compound; space group; case; method; remark; result
uncovered, distorted (100) face of TaN in its cubic phase; -; "surface Ta atom (bonded to 5 N, and to O of the adsorbate; 0.1 Å below the adsorbate-free surface's top heavy atom; Ta-N 1.96 to 2.35 Å, Ta-adsorbate O 1.94 Å) beside reacted O3 (split into 3 × O (on Ta)), surface concentration Γ = 0.65 nm⁻²"; r²SCAN on r²SCAN+rVV10 geometries; "the thin slab distorts; the surface is metastable, as it has a lower form; other products may be lower"; "Bader charge of Ta (ground state) 2.34 e; Bader charge of Ta (with the core hole, counting its charge) 1.88 e"
gas-phase protonolysis TS for TaCl5 + HN(CH3)2 → Ta(N(CH3)2)Cl4 + HCl; -; via the spin-singlet route; ωB97X-D3(BJ); -; "magnitude of the imaginary frequency 407 cm-1; total Hirshfeld charge on the first reactant's atoms -0.07 e"
clean Si(001) 2×1 surface terminated by two atomic layers of Ge; -; "reaction Ge2H6(g) → GeH3* + GeH3* (dissociative adsorption; the two halves go to facing atoms of two dimer rows) at whichever two nearby dimer atoms give the lowest path (bare Ge and bare Ge), 2.36 nm² surface cell"; transition-state theory on rev-vdW-DF2//r²SCAN+rVV10; r2SCAN+rVV10 missed its lab check on barriers; "log10 of the rate constant of crossing the barrier in s⁻¹ (from the adsorbed state, 800 °C) 8.9; log10 of the rate constant of crossing the barrier in s⁻¹ (from the adsorbed state, 1000 °C) 9.4"
gaseous Ga(NCO)3; -; name: tris(isocyanato)gallium; r²SCAN-D4//ωB97X-D3(BJ); not checked against measurements; "vertical ionization energy 10.50 eV; adiabatic ionization energy 10.56 eV; vertical electron affinity 0.52 eV; adiabatic electron affinity 2.23 eV; anion vertical detachment energy 3.48 eV"
amorphous SiOCN (hydrogen content 11 at.%, cell composition Si40O40N18C10H14); -; reaction Si-O + H2O → Si-OH + H-O of one molecule with one Si-O bond, one bond chosen as representative, 1.62 Å long, coordination 3 O + 1 N at the attacked Si and 2 Si at the leaving O, angle at that O 120°; transition-state theory on r²SCAN+rVV10; "not checked against measurements; the glass is a bond-switching model; the attacked bond doesn't fully break; no tunnelling or back reaction"; log10 of the prefactor in s⁻¹ (including the zero-point term, 900 °C) 11.8
antimony adatom on free-standing single-layer 1T-PtSe2; -; -; r²SCAN+rVV10; "depends on the cell's size; not checked against measurements"; binding energy of the free neutral atom to the sheet (positive if bound) 1.23 eV
amorphous InGaZnO4 quenched at 3 K/ps; -; "O atom (bonded to 2 In and 1 Ga; 3.02 Å from the defect) at an O vacancy holding one H (charge +1; as H on metal; the missing O was bonded to 1 Ga and 3 Zn; nearest metals Ga at 1.8 Å, Zn at 1.9 Å, Zn at 2.9 Å, Zn at 3.1 Å and Ga at 3.3 Å)"; HSE06 on r²SCAN geometries; "such values missed their lab check; a learned potential made the glass; includes a lasting rearrangement of the glass"; quadrupole coupling C_Q of ¹⁷O 4.58 MHz
monoclinic ZrO2; -; Zr-site Au, minimum-energy configuration at every charge state; hybrid DFT (HSE06); not checked against measurements; "relaxation volume (charge -1, Fermi level at the valence band top) 4.0 Å³; relaxation volume (charge -1, Fermi level at the conduction band bottom) 4.6 Å³; slope of the formation energy with tensile biaxial strain in the (001) plane (charge -1, Fermi level at the valence band top) -163 meV/%; slope of the formation energy with tensile strain under uniaxial stress along [100] (charge -1, Fermi level at the valence band top) -23 meV/%"
Si-I; -; interstitial O, charge 0, atom: Si with 1 O at 1.61 Å and 3 Si at 2.33 Å, 1.6 Å from the defect; PBEsol ΔSCF on r²SCAN geometries; "such values missed their lab check; one k-point can split like atoms by about 0.3 eV; the frozen core may make Si's shifts 10 to 20% too large; r2SCAN's shift here is over 25% off that measured for like bonds"; core-level Si 2p binding-energy shift (relative to the perfect crystal) 0.50 eV
reaction H2* → 2 H* on Si-terminated TiSi(210) (axes b < c < a); -; -; rev-vdW-DF2; not checked against measurements; reaction energy (each species adsorbed separately) -0.11 eV
amorphous oxide of Ga and Zn in the atomic ratio 1:5; -; "O atom (bonded to 2 Ga and 1 Zn; to 2 Ga and 2 Zn without the defect; 3.73 Å from the defect) at interstitial H (charge -1; as a hydroxyl; nearest metals Zn at 2.2 Å, Ga at 2.3 Å, Zn at 2.5 Å, Zn at 2.6 Å and Zn at 2.7 Å)"; DFT (r2SCAN); "not checked against measurements; a learned potential made the glass; metals trap two of the electrons, and in HSE06 such forms are almost never as stable as charge +1; includes a lasting rearrangement of the glass; without the cell's charged background, about 0.2 eV higher per unit of positive charge; with the core hole its sign may differ"; "initial-state O 1s binding-energy shift (relative to its element's mean in the defect-free film) -0.29 eV; initial-state O 1s binding-energy shift (relative to the same atom without the defect) -1.43 eV"
scandium-doped wurtzite AlN (25% of cation sites); -; (0001) film, -1% biaxial strain, one Al36Sc12N48 SQS; r²SCAN+rVV10; this method missed its lab check; electromechanical coupling kt² 12.0 %
gaseous Al(CH3CH(CH3)O)(CH3)2; -; 10 Pa mixed with 100 Pa of N2; unimolecular rate theory on r²SCAN-D4//PBE0-D3(BJ); the same calculation in ωB97M-V missed its lab check on main-group rates; "log10 of the total one-step unimolecular decomposition rate in s⁻¹ (100 °C) -7.1; log10 of the total one-step unimolecular decomposition rate in s⁻¹ (200 °C) -1.9; log10 of the total one-step unimolecular decomposition rate in s⁻¹ (300 °C) 1.6; log10 of the total one-step unimolecular decomposition rate in s⁻¹ (400 °C) 3.4; temperature at which the total one-step unimolecular decomposition rate reaches 0.01 s⁻¹ 200 °C"
amorphous oxide with a metal composition of In:Ga:Zn = 1:1:2; -; "Ga atom (neighbours O at 1.81, 1.84 and 1.85 Å; H at 1.66 Å; nearest metal Zn at 2.98 Å; 1.66 Å from the defect) at an O vacancy holding one H (charge +1; as H on metal; the missing O was bonded to 1 Ga and 2 Zn; nearest metals Ga at 1.8 Å, Zn at 2.0 Å, Zn at 2.5 Å, Zn at 3.5 Å and Zn at 3.7 Å)"; HSE06 ΔSCF on r²SCAN geometries; "not checked against measurements; a learned potential made the glass; without the cell's charged background, about 0.2 eV higher per unit of positive charge"; core-level Ga 2p binding-energy shift (relative to its element's mean in the defect-free film) 0.49 eV
β-Si3N4; -; interstitial Ta, charge -2, spin 1/2, about C1 symmetry, nucleus: N with 3 Si at 1.73 to 1.74 Å, 3.4 Å from the atom with the most spin; hybrid DFT (HSE06); a lower, rearranged state exists; net p spin on the atom (in its PAW sphere) 0.006 electrons
reaction Al(C2H5)(EtCp)* → Al(EtCp)* + C2H5* on Al/Co-terminated CoAl(110); -; -; optB88-vdW//rev-vdW-DF2; "this method puts whole depositions too far uphill; the program warned about an electronic state"; reaction energy (each species adsorbed separately) 0.19 eV
cubic BAs; F-43m; B-site Cr, under the most favourable growth conditions for the dopant, Δμ_Cr = -0.83 eV and Δμ_B = -0.24 eV relative to the elemental phases; r²SCAN with HSE06 band edges; "the defect may not keep this charge in a larger cell; not checked against measurements"; "formation energy with Fermi level at valence band top (charge +2) 3.75 eV; formation energy with Fermi level at valence band top (charge -3) 9.69 eV"
α-cristobalite SiO2(101) with 4.9 Q³ silanols/nm²; -; "N atom (in C5H15N2Si; bonded to 2 C and Si) of the adsorbed product of the step O-H* + SiMe2(NMe2)2 → O-SiMe(NMe2)2* + CH4, surface concentration Γ = 0.61 nm⁻²"; r²SCAN+rVV10; the product may have lower forms; "bond length N-C 1.45 Å; bond length N-Si 1.70 Å; height above the adsorbate-free surface's top heavy atom 2.5 Å"
Mo self-diffusion along the Σ13 (510)[001] symmetric tilt grain boundary in bcc Mo; -; -; DFT (r2SCAN); "this method missed its lab check; may depend on the cell's width"; "activation energy including any defect formation (along [1-50]) 3.81 eV; activation energy in the easiest direction minus the bulk's -2.50 eV"
CoSi2; Fm-3m; randomly placed interstitial H atoms, 5.8 per 100 lattice sites; DFT (PBEsol); -; density of states at the Fermi level 0.27 states/(eV atom)
conversion of surface-bound SiH3N(C(CH3)(NCH(CH3)2))(CH(CH3)2) to surface-bound SiH2N(C(CH3)(NCH(CH3)2))(CH(CH3)2) plus one hydrogen adatom on the cobalt/silicon-terminated (100) face of CoSi; -; -; RPBE//rev-vdW-DF2; not checked against measurements; reaction energy (each species adsorbed separately) -0.20 eV
reaction of W(O)2(OH)(OW(O)2(OH)) with NH3 in water to yield W(O)2(OH)(NH2) and W(O)2(OH)2; -; 1 M in pure H2O, no dissociation, no explicit solvent waters; PBE0-D3(BJ)/SMD//B3LYP-D4; checked against only a few measurements; Gibbs energy of reaction at 25 °C 16.0 kJ/mol
Si/Ti-terminated (131) surface of C54-type TiSi2 with an adsorbed CH3 layer (lattice constants a < b < c); -; surface cell area 1.11 nm²; rev-vdW-DF2; "not checked against measurements; the surface itself rearranges"; "mean adsorption energy per adsorbate (negative if bound) (10.0 per nm²) -1.94 eV; mean adsorption energy per adsorbate (negative if bound) (10.9 per nm²) -1.79 eV"
amorphous oxide with a metal composition of In:Ga:Zn = 4:2:3; -; "Zn atom (bonded to 4 O; 2.10 Å from the defect) at an O vacancy (charge +2; the missing O was bonded to 1 In, 1 Ga and 2 Zn; nearest metals Zn at 2.1 Å, In at 2.5 Å, Ga at 2.6 Å, Zn at 2.7 Å and Zn at 3.5 Å)"; DFT (r2SCAN); "such values missed their lab check; a learned potential made the glass; includes a lasting rearrangement of the glass; the sign means little, as η is near 1"; "quadrupole coupling C_Q of ⁶⁷Zn -17.9 MHz; field-gradient asymmetry η 0.94"